First-principles data

r2SCAN+rVV10 predicts that a surface Hf atom (bonded to 6 O; 0.8 Å below the adsorbate-free surface's top heavy atom) beside intact adsorbed AlMe2(OiPr) on bare monoclinic HfO2(001) (coverage 0.95 per nm²) (remark: the surface is metastable, as it has a lower form; at best metastable, as a reacted form is lower; a bond of the surface opens) has a shortest Hf–O bond of 2.04 Å and a largest bond length d(Hf–O) of 2.21 Å.